ordered Mg2Ge0.5Si0.5O4 (P3m1), neutral magnesium vacancy (VMg) (site 2 of 2), 28 atoms per supercell | DFT-PBE | net spin moment of the cell: 2 μB | largest spin moment on one atom: 0.359 μB
ordered Mg0.5Zn0.5O (P3m1), neutral zinc vacancy (VZn) (site 1 of 3), 36 atoms per supercell | DFT (LDA) (remark: doubtful: the moment doesn't fit the electron count, so bands are partly filled on this k-mesh) | net spin moment of the cell: 1.75 μB | largest spin moment on one atom: 0.275 μB
Mg8S7Se (P3m1), neutral Mg vacancy (site 8 of 8), 48-atom cell | DFT-PBEsol | net spin moment of the cell: 1.936 μB | largest spin moment on one atom: 0.274 μB
magnesium zinc oxide (Mg2Zn5O7) (R3m), neutral zinc vacancy (VZn) (site 1 of 5), 42 atoms per supercell | DFT-PBE (remark: doubtful: the moment doesn't fit the electron count, so bands are partly filled on this k-mesh) | net spin moment of the cell: 1.795 μB | largest spin moment on one atom: 0.340 μB
pyrochlore La2Ti2O7 (Fd-3m), Nb substituting for Ti, 1 in 8 | DFT-r2SCAN (remark: doubtful) | net spin moment of the cell: 0.991 μB
ordered KTa0.5Nb0.5O3 (Pm), zirconium-for-tantalum substitution (ZrTa), substituted fraction x = 1/4 | DFT-r2SCAN (remark: doubtful) | net spin moment of the cell: 0.144 μB | largest spin moment on one atom: 0.053 μB
Sr3HfTi2O9 (P4/mmm), Bi substituting for Sr (site 2 of 2), 1 in 6 | DFT-PBE (remark: doubtful: the moment doesn't fit the electron count, so bands are partly filled on this k-mesh) | net spin moment of the cell: 0.682 μB | largest spin moment on one atom: 0.151 μB
WSSe, Bi substituting for Se in a sheet, 25% Bi | DFT-r2SCAN | net spin moment of the cell: 1 μB | largest spin moment on one atom: 0.152 μB
monoclinic hafnium(IV) oxide (P2_1/c), nitrogen-for-oxygen substitution (NO) (4-fold site), 6.25% N-doped | DFT-r2SCAN | net spin moment of the cell: 1 μB
marcasite-type RuAs2 (Pnnm), Mn substituting for Ru, 1 in 8 | DFT-PBEsol (remark: doubtful) | net spin moment of the cell: 1 μB
yttrium scandium nitride (YSc2N3) (Immm), carbon-for-nitrogen substitution (CN) (site 2 of 2), 6.67% C-doped | DFT-PBE (remark: doubtful: the moment doesn't fit the electron count, so bands are partly filled on this k-mesh) | net spin moment of the cell: 0.703 μB | largest spin moment on one atom: 0.185 μB
thiospinel ZnCo2S4, neutral cobalt self-interstitial (Co_i), 28 atoms per supercell | DFT-PBEsol (remark: doubtful: the moment doesn't fit the electron count, so bands are partly filled on this k-mesh) | net spin moment of the cell: 0.555 μB | largest spin moment on one atom: 0.269 μB
scandium lead niobium oxide (ScPb2NbO6) (Amm2), nitrogen-for-oxygen substitution (NO) (next to 2 Sc), 16.7% N-doped | DFT-PBEsol | net spin moment of the cell: 0.945 μB | largest spin moment on one atom: 0.476 μB
In3PAsSb (Imm2), silicon-for-antimony substitution (SiSb), substituted fraction x = 1/5 | DFT-HSE06 | net spin moment of the cell: 1.002 μB | largest spin moment on one atom: 0.065 μB
K2SeS2 (Cc), phosphorus-for-selenium substitution (PSe), substituted fraction x = 1/6 | DFT (LDA) | net spin moment of the cell: 1 μB | largest spin moment on one atom: 0.445 μB
hexagonal cadmium monosulfide, gold-for-cadmium substitution (AuCd), biaxial ε∥ = -0.8% on (0001), doping level 1/18 | DFT-PBEsol (remark: doubtful) | net spin moment of the cell: 0.465 μB | largest spin moment on one atom: 0.115 μB
indium gallium oxide (InGaO3) (R-3), nitrogen-for-oxygen substitution (NO), substituted fraction x = 1/24 | DFT-PBE | net spin moment of the cell: 1 μB | largest spin moment on one atom: 0.560 μB
demicheleite-(Cl) (bismuth thiochloride), neutral bismuth vacancy (VBi), 24 atoms per supercell | PBE+D3(BJ) | net spin moment of the cell: 1 μB | largest spin moment on one atom: 0.133 μB
InGa3As4 (P-43m), neutral In vacancy, 32-atom cell | DFT (LDA) (remark: doubtful: the moment doesn't fit the electron count, so bands are partly filled on this k-mesh) | net spin moment of the cell: 1.888 μB | largest spin moment on one atom: 0.294 μB
ilmenite-type zinc metagermanate, gallium-for-germanium substitution (GaGe), 25% Ga-doped | RPBE | net spin moment of the cell: 1 μB | largest spin moment on one atom: 0.087 μB
ZrO2 (P42/nmc), Sb substituting for Zr, 1 in 8 | DFT-PBE | net spin moment of the cell: 1 μB | largest spin moment on one atom: 0.141 μB
Mo2S3Te (P3m1), Sb substituting for Te, 1 in 4 | PBE+D3(BJ) (remark: doubtful: the moment doesn't fit the electron count, so bands are partly filled on this k-mesh) | net spin moment of the cell: 0.614 μB | largest spin moment on one atom: 0.083 μB
ordered Sc0.75In0.25N (Pm-3m), neutral scandium vacancy (VSc), 32 atoms per supercell | DFT-PBE (remark: doubtful: the moment doesn't fit the electron count, so bands are partly filled on this k-mesh) | net spin moment of the cell: 1.469 μB | largest spin moment on one atom: 0.132 μB
ZnCd2Hg3S3Te3 (Cm), neutral tellurium antisite on the mercury site (TeHg) (site 1 of 2), 36 atoms per supercell | r2SCAN+D4 | net spin moment of the cell: 0.000 μB | largest spin moment on one atom: 0.000 μB
barium zirconium tin oxide (Ba3ZrSn2O9) (P4/mmm), potassium-for-barium substitution (KBa) (site 1 of 2), substituted fraction x = 1/6 | DFT-PBEsol (remark: doubtful) | net spin moment of the cell: 0.312 μB | largest spin moment on one atom: 0.020 μB
O3-type sodium thiochromite, cobalt-for-chromium substitution (CoCr), substituted fraction x = 1/7 | PBE+U | net spin moment of the cell: 20 μB | largest spin moment on one atom: 3.206 μB
ordered Ga0.5Al1.5BN3 (Cm), neutral boron vacancy (VB) (site 2 of 2), 36 atoms per supercell | LAK | net spin moment of the cell: 1 μB | largest spin moment on one atom: 0.440 μB
chalcopyrite LiInTe2 (I-42d), neutral Li vacancy, 32-atom cell | DFT-r2SCAN | net spin moment of the cell: 0.921 μB | largest spin moment on one atom: 0.099 μB
H2MnO2 (C2/m), neutral oxygen vacancy (VO), 30 atoms per supercell | DFT (LDA) | net spin moment of the cell: 0.000 μB | largest spin moment on one atom: 4.796 μB
niobium vanadium oxide (NbVO5) (Cc), neutral vanadium vacancy (Vac_V), 28 atoms per supercell | PBE+U | net spin moment of the cell: 1 μB | largest spin moment on one atom: 0.306 μB
MgMnO3 (R-3), Sn substituting for Mg, 1 in 8 | PBE+U | net spin moment of the cell: 2 μB | largest spin moment on one atom: 3.634 μB
cadmium zinc oxide (CdZn2O3) (P3m1), nitrogen-for-oxygen substitution (NO) (next to 4 Zn), 16.7% N-doped | DFT-HSE06 (remark: doubtful) | net spin moment of the cell: 0.360 μB | largest spin moment on one atom: 0.243 μB